DFT results

LaAmN2 [R-3m]
functional: r2SCAN
calculated band gap Eg: 0.00 eV